## alpha-quartz silicon(IV) oxide (P3₂21), Agᵢ, charge 0, spin 1/2, about C2 symmetry, nucleus: O with 2 Si at 1.62 to 1.63 Å, 2.96 Å from the atom with the most spin, mean of 2 alike
HSE06 results
remark: this charge is never the stable one
isotropic ¹⁷O hyperfine constant A_iso: -13.1 MHz
anisotropic ¹⁷O hyperfine coupling constant b (A∥ = a + 2b): -0.79 MHz
¹⁷O quadrupole coupling constant: -5.33 MHz
η_Q: 0.35
N↑ − N↓ in the atom's Voronoi cell: 0.012 electrons
spin-up minus spin-down s occupation in the atom's PAW sphere: 0.001 electrons

## monoclinic zirconium(IV) oxide, C_{O}, charge +2, spin 1, on the O site with 3 Zr at a mean 2.09 Å, about C1 symmetry, nucleus: O with 1 C at 1.32 Å and 2 Zr at 2.19 to 2.23 Å, 1.32 Å from the atom with the most spin
PBEsol on HSE06 geometries results
remark: this charge is never the stable one; the ground state is unsure
isotropic ¹⁷O hyperfine constant A_iso: -5.17 MHz
anisotropic ¹⁷O hyperfine coupling constant b (A∥ = a + 2b): 10.4 MHz
¹⁷O quadrupole coupling constant: -4.89 MHz
N↑ − N↓ in the atom's Voronoi cell: 0.262 electrons

## m-hafnium(IV) oxide, Fe_{Hf}, charge +2, spin 3, about C1 symmetry, nucleus: O with 1 Fe at 1.85 Å and 2 Hf at 2.10 Å, 1.85 Å from the atom with the most spin
r2SCAN on HSE06 geometries results
remark: a lower, rearranged state exists; in a test radical the isotropic part was over 25% off the all-electron value
isotropic ¹⁷O hyperfine constant A_iso: -3.16 MHz
anisotropic ¹⁷O hyperfine coupling constant b (A∥ = a + 2b): 2.46 MHz

## alpha-aluminum(III) oxide (R3̄c), Mg_{Al}, charge +1, spin 1, about C1 symmetry, nucleus: O with 3 Al at 1.87 to 2.05 Å and 1 Mg at 2.36 Å, with the most spin
DD-PBE0 on HSE06 geometries results
isotropic ¹⁷O hyperfine constant A_iso: -28.3 MHz
anisotropic ¹⁷O hyperfine coupling constant b (A∥ = a + 2b): -60.5 MHz
¹⁷O quadrupole coupling constant: -13.5 MHz
N↑ − N↓ in the atom's Voronoi cell: 0.782 electrons

## indium gallium zinc oxide (InGaZnO₄) (P2/m), Fᵢ, Ga and Zn ordered in rows, charge 0, spin 1/2, about Cs symmetry, nucleus: O with 1 Ga at 1.90 Å and 2 Zn at 1.99 Å, 2.22 Å from the atom with the most spin
PBEsol on HSE06 geometries results
isotropic ¹⁷O hyperfine constant A_iso: -42.6 MHz
anisotropic ¹⁷O hyperfine coupling constant b (A∥ = a + 2b): -61.9 MHz
¹⁷O quadrupole coupling constant: -4.58 MHz
N↑ − N↓ in the atom's Voronoi cell: 0.386 electrons